Computed values

| compound | system | theory | remark | electron energy at the peak of the ionisation cross section [eV] |
|---|---|---|---|---|
| gaseous CH2FCF2 | name: 1,1,2-trifluoroethyl radical | binary-encounter-Bethe (BEB) theory on G0W0 levels//ωB97X-D3(BJ) | not checked against measurements | 106 |
| gaseous GeMe(SiH3) | name: methyl(silyl)germanium | binary-encounter-Bethe (BEB) theory on G0W0 levels//ωB97X-D3(BJ) | not checked against measurements | 56 |
| gaseous N2H2 | name: diazene | binary-encounter-Bethe (BEB) theory on G0W0 levels//ωB97X-D3(BJ) | not checked against measurements | 85 |
| gaseous SiH2FCl | name: chlorofluorosilane | binary-encounter-Bethe (BEB) theory on G0W0 levels//ωB97X-D3(BJ) | not checked against measurements | 78 |